free-standing HfO2(111) (rhombohedral R3 parent phase, thickness of 5 cation layers), indexed on a 5.1 × 5.1 × 5.1 Å cell, with 2 × (O replaced by NH) on each face per 44 Å² cell, faces named by its polarization as cut by r²SCAN+rVV10 (remark: not checked against measurements; the film left that phase as it relaxed, and what it became depends on the search) → change from the bulk in the spacing between cation layers 1 and 2 (counted from the polarization's positive face) -3.2 %, change from the bulk in the spacing between cation layers 2 and 3 (counted from the polarization's positive face) -2.0 %, change from the bulk in the spacing between cation layers 3 and 4 (counted from the polarization's positive face) -2.0 %, change from the bulk in the spacing between cation layers 4 and 5 (counted from the polarization's positive face) -3.2 %
a free-standing (001) film of 6 cation layers cut from antipolar orthorhombic (Pbca) Hf0.5Zr0.5O2, indexed on a 10.0 × 5.2 × 5.1 Å cell, Hf and Zr in alternate planes, with 2 × (O replaced by NH) on each face per 53 Å² cell by r²SCAN+rVV10 (remark: not checked against measurements) → change from the bulk in the spacing between cation layers 1 and 2 (counted from the surface, mean of both faces) -2.2 %, change from the bulk in the spacing between cation layers 2 and 3 (counted from the surface, mean of both faces) 0.3 %, change from the bulk in the spacing between cation layers 3 and 4 (counted from the surface, mean of both faces) 0.1 %